r2SCAN predicts that an O atom (bonded to 2 In and 2 Zn; 2.75 Å from the defect) at interstitial H (charge -1; as H on metal; nearest metals In at 1.9 Å, In at 1.9 Å, In at 2.8 Å, Zn at 3.0 Å and Zn at 3.2 Å) in a-InGaZnO (In:Ga:Zn = 5:1:6) (remark: such values missed their lab check; a learned potential made the glass; usually not the lowest form at this charge; the sign means little, as η is near 1) has a ¹⁷O QCC (C_Q) of 0.84 MHz and a quadrupole asymmetry parameter η of 0.96.

r²SCAN+rVV10 predicts that an F atom (in FS; bonded to S) of reacted SF6 (split into FS (on W) and 5 × F (on W)) on adsorbate-free W (110) facet (at a coverage of 0.88/nm²) (remark: other products may be lower) has an internuclear distance of the fluorine-sulfur bond of 1.72 angstrom and a height above the topmost non-hydrogen atom of the adsorbate-free surface of 3.2 angstrom.

ωB97M-V/C-PCM//B3LYP-D4 predicts that the aqueous cleavage of the Si-C bond of Si(OH)3-CH2SiH3 (a cluster model of SiC or SiCO) by acid hydrolysis with H3O⁺ (no further explicit waters, etchant at 1 mol/L, direct path with no adduct) (remark: this method missed its lab check; with so few waters the separated reactants lie too high, so the etchant seems too reactive) has a Gibbs free energy of association of the separated reactants into the reactant complex at 25 °C of -13.9 kJ/mol, a ΔG‡ of the first step (H transfer) measured from the separated reactants at 25 °C of 102.6 kJ/mol, a Gibbs energy change on forming the intermediate (bond not yet broken) from the isolated reactants at 25 °C of 61.2 kJ/mol, a Gibbs energy of the second transition state relative to the separated reactants (Si-O forms and Si-C breaks, 25 °C) of 67.6 kJ/mol and a relative free energy of the product complex (PC) at 25 °C, with the sum of the isolated reactants set to zero of -41.2 kJ/mol.

r²SCAN+rVV10 predicts that an adatom of Sc on free-standing monolayer 2H-WSe2 (remark: the same atoms are lower as another defect; not checked against measurements) has a binding energy of the free neutral atom to the sheet (positive if bound) of 1.59 eV.

HISS gives V_O + F near the interface of a-HfO₂ on a-SiO₂ (0.3 Å into the a-HfO₂ from interface 1) (remark: one site in one model; a lower structure may be missing; its depth differs with its charge; not checked against measurements) a binding energy Eb referenced to an isolated F atom, positive for a bound state, for the Fermi level at the valence band maximum of amorphous HfO₂ of 2.56 eV and an energy required to remove the F atom to a free atom, with the Fermi level at midgap of amorphous HfO₂ of 5.74 eV.

RPBE on rescaled rev-vdW-DF2 geometries gives Ru in place of one Si atom 2.1 Å below the Ru/Si-terminated CsCl-type RuSi(110) surface (remark: the same calculation in rev-vdW-DF2 missed its lab check on pure metals) an E_f(Ru_Si) with respect to solid Ru and Si of 2.51 eV and an impurity segregation energy, E(this site) − E(same site type 4.2 Å deep) of -0.34 eV.

r²SCAN+rVV10 predicts that a vacuum-separated Hf₀.₅Zr₀.₅O₂ (001) slab containing 2 cation planes and constructed from the tetragonal structure (space group P42/nmc) (indexed with a = 3.6 Å, b = 3.6 Å, c = 5.2 Å, alternating Hf/Zr planes, unpassivated, symmetry imposed) (remark: not checked against measurements; keeps its phase only while its symmetry is held; the k-mesh can miss a band edge) has an average ionization potential of the two surfaces of 7.55 eV, an E_vac − E_CBM averaged over both faces of 3.22 eV and a computed energy gap (counting any surface states) of 4.32 eV.

PBEsol predicts that vacancy-mediated fluorine diffusion on the oxygen sublattice in bixbyite indium oxide (Ia3̄, #206) (path: the lowest for long-range travel, charge +3) (remark: the pair may not be bound; a rival form or path lies close; not checked against measurements) has a pressure derivative of the migration barrier, dE_m/dP of 2.9 Å³, a biaxial strain sensitivity of the activation energy for migration, (001) plane, tension positive, signed minimum over orientations of -62 meV/%, a dE_m/dε for in-plane biaxial strain, (001) plane (ε > 0 in tension, max. over orientations) of -2 meV/%, a lower limit over orientations of the slope of hopping barrier versus tensile strain, uniaxial loading along [110] of -43 meV/% and an upper limit over orientations of the slope of hopping barrier versus tensile strain, uniaxial loading along [110] of 28 meV/%.